DFT results

Formula	Symmetry	System	Functional	Result
Ta2NbN3	P-62m	-	r²SCAN	total magnetic moment per atom 0.00 μ_B/atom
tetragonal CuBe2BS4	I-42m, tetragonal	temperature: 300	HSE06	HSE06 BTE lattice thermal conductivity κL in the best-conducting direction at room temperature 22.08 W/(m·K); κL,avg (300 K, isotopically pure, BTE, HSE06) 21.57 W/(m·K); Γ_4ph/Γ_total of heat-carrying modes (300 K, BTE, HSE06) 6.5 %; mean free path above which phonons carry half of the heat at room temperature (Boltzmann transport, HSE06) 193.7 nm; κL along a at room temperature (HSE06, BTE) 20.70 W/(m·K); phononic thermal conductivity κph parallel to the crystallographic b axis at room temperature from the BTE at the HSE06 level 20.70 W/(m·K)